amorphous In-Zn oxide (In:Zn = 1:3), nearest metal to an H on metal at an O vacancy holding one H (charge +1) by LAK ΔSCF on r²SCAN geometries (remark: not checked against measurements; a learned potential made the glass; some sites aren't minima in HSE06; some sites include a lasting rearrangement of the glass) → 1σ spread of the Zn 2p core-level binding-energy shift over 20 sites where that atom is Zn 0.25 eV
a-InGaZnO (In:Ga:Zn = 5:1:3), nearest metal to an H on metal at an O vacancy holding one H (charge +1) by HSE06 ΔSCF on r²SCAN geometries (remark: not checked against measurements; a learned potential made the glass; some sites include a lasting rearrangement of the glass) → 1σ spread of the Zn 2p core-level binding-energy shift over 6 sites where that atom is Zn 0.21 eV
amorphous ternary oxide containing gallium and zinc in a mole ratio of 1 to 5, metal with a share of the trapped electrons at an O vacancy holding one H (charge -1; with two electrons trapped on metals) by HSE06 ΔSCF on r²SCAN geometries (remark: not checked against measurements; a learned potential made the glass; some sites may ionize in a larger cell; some sites aren't minima in HSE06; most sites are probably less stable than at charge +1) → 1σ spread of the Zn 2p core-level binding-energy shift over 31 sites where that atom is Zn 0.35 eV
amorphous In-Ga-Zn oxide (In:Ga:Zn = 3:1:2), metal atom (of those within 4 Å) whose 1s level changes most at interstitial H (charge +1) by LAK ΔSCF on r²SCAN geometries (remark: not checked against measurements; a learned potential made the glass; some sites include a lasting rearrangement of the glass) → 1σ spread of the Zn 2p core-level binding-energy shift over 11 sites where that atom is Zn 0.36 eV
amorphous Ga-Zn oxide (Ga:Zn = 1:2), metal atom (of those within 4 Å) whose 1s level changes most at an O vacancy (charge +2) by LAK ΔSCF on r²SCAN geometries (remark: not checked against measurements; a learned potential made the glass; most sites include a lasting rearrangement of the glass) → 1σ spread of the Zn 2p core-level binding-energy shift over 25 sites where that atom is Zn 0.46 eV
amorphous ternary oxide containing indium and zinc in a mole ratio of 1 to 1, metal atom (of those within 4 Å) whose 1s level changes most at an O vacancy (charge +2) by LAK ΔSCF on r²SCAN geometries (remark: not checked against measurements; a learned potential made the glass; some sites include a lasting rearrangement of the glass) → 1σ spread of the Zn 2p core-level binding-energy shift over 17 sites where that atom is Zn 0.33 eV
amorphous In-Zn oxide (In:Zn = 1:2), nearest metal to an H on metal at an O vacancy holding two H (charge +2) by r²SCAN ΔSCF (remark: not checked against measurements; a learned potential made the glass) → 1σ spread of the Zn 2p core-level binding-energy shift over 6 sites where that atom is Zn 0.12 eV